{"formula": "Fe₆AlSi (iron aluminum silicide)", "sg": "P4/mmm", "xc": "DFT (r2SCAN)", "states at the Fermi level [per eV per atom]": 0.62}
{"formula": "ordered ScRhGa₀.₅Al₁.₅", "sg": "Cm", "xc": "DFT (r2SCAN)", "states at the Fermi level [per eV per atom]": 0.58}
{"formula": "La₅Si₃ (lanthanum silicide)", "sg": "I4/mcm", "xc": "DFT (r2SCAN)", "states at the Fermi level [per eV per atom]": 0.78}
{"formula": "TiCoSi", "sg": "P-62m", "xc": "DFT (r2SCAN)", "states at the Fermi level [per eV per atom]": 0.39}